DFT-r2SCAN predicts that cubic intermetallic V₂MoRu(110) surface (space group Fm3̄m) (d_slab = 4.2 Å) has a mean distance to the nearest neighbour of 2.437 Å, a distance between the film's outermost nuclei of 2.058 Å and a shortest distance between two atoms of 2.431 Å.

DFT-PBEsol gives a (100)-oriented surface of tetragonal SnCuO₂ (tin copper oxide) (space group P4/nmm) (d_slab = 5.7 Å) a mean distance to the nearest neighbour of 2.024 Å, a distance between the film's outermost nuclei of 3.953 Å and a shortest distance between two atoms of 1.884 Å.

DFT-PBE gives the (11-20) surface of SnGe2SeTe2 (space group P3m1) (6.3 Å film) a mean distance to the nearest neighbour of 2.677 Å, a distance between the film's outermost nuclei of 4.214 Å and a shortest distance between two atoms of 2.565 Å.

DFT-PBE predicts that hexagonal lanthanum(III) chloride(0001) surface (d_slab = 8.8 Å) has a mean distance to the nearest neighbour of 2.815 Å, a distance between the film's outermost nuclei of 7.046 Å and a shortest distance between two atoms of 2.785 Å.

DFT-PBEsol gives trigonal MgCdSSe(112̄0) surface (space group P3m1) (d_slab = 6.3 Å) a mean distance to the nearest neighbour of 2.453 Å, a distance between the film's outermost nuclei of 4.514 Å and a shortest distance between two atoms of 2.373 Å.

DFT-PBEsol predicts that a (112̄0)-oriented surface of rhombohedral Li₂NbBiO₆ (lithium niobium bismuth oxide) (space group R3̄) (d_slab = 5.2 Å) has a mean distance to the nearest neighbour of 1.938 Å, a distance between the film's outermost nuclei of 4.716 Å and a shortest distance between two atoms of 1.759 Å.

DFT-PBEsol gives a (100) film of MnP (manganese phosphide) (around 8 angstroms thick, outermost phosphorus swapped out for tellurium) a mean distance to the nearest neighbour of 2.337 Å, a height between the outermost atoms of 8.793 Å and a distance from a replaced site to the nearest atom of the rest of the film of 2.684 Å.

DFT-r2SCAN gives the (100) surface of NiCu6 (space group C2/m) (12.4 Å film) a mean distance to the nearest neighbour of 2.469 Å, a distance between the film's outermost nuclei of 11.60 Å and a shortest distance between two atoms of 2.418 Å.

DFT (LDA) predicts that a (100) film of Ga2O3 (about 12 Å thick, with Al for the outermost Ga) has a mean distance to the nearest neighbour of 1.841 Å, a height between the outermost atoms of 9.779 Å and a distance from a replaced site to the nearest atom of the rest of the film of 1.797 Å.

DFT-r2SCAN gives cubic aluminum arsenide(110) surface (d_slab = 10.0 Å) a mean distance to the nearest neighbour of 2.437 Å, a distance between the film's outermost nuclei of 8.445 Å and a shortest distance between two atoms of 2.415 Å.

DFT-PBE predicts that the (11-20) surface of InGaAlAs3 (space group P3m1) (4.2 Å film) has a mean distance to the nearest neighbour of 2.464 Å, a distance between the film's outermost nuclei of 2.876 Å and a shortest distance between two atoms of 2.422 Å.

DFT-PBEsol gives cristobalite-type germania(100) surface (space group P4₁2₁2) (d_slab = 5.0 Å) a mean distance to the nearest neighbour of 1.761 Å, a distance between the film's outermost nuclei of 2.235 Å and a shortest distance between two atoms of 1.747 Å.

DFT-PBE gives the (10-10) surface of Cd6Te5Se (space group P31m) (13.9 Å film) a mean distance to the nearest neighbour of 2.774 Å, a distance between the film's outermost nuclei of 12.03 Å and a shortest distance between two atoms of 2.673 Å.

DFT-PBEsol gives a (112̄0)-oriented surface of hexagonal Mg₃ZnS₄ (magnesium zinc sulfide) (space group P6̄m2) (d_slab = 4.2 Å) a mean distance to the nearest neighbour of 2.369 Å, a distance between the film's outermost nuclei of 2.484 Å and a shortest distance between two atoms of 2.261 Å.

DFT-PBEsol gives a (112̄0)-oriented surface of trigonal CsRbTiF₆ (cesium rubidium titanium fluoride) (space group P3m1) (d_slab = 9.1 Å) a mean distance to the nearest neighbour of 2.085 Å, a distance between the film's outermost nuclei of 8.685 Å and a shortest distance between two atoms of 1.814 Å.

DFT-PBEsol gives rhombohedral LaCuO₃(112̄0) surface (d_slab = 5.5 Å) a mean distance to the nearest neighbour of 1.962 Å, a distance between the film's outermost nuclei of 4.719 Å and a shortest distance between two atoms of 1.830 Å.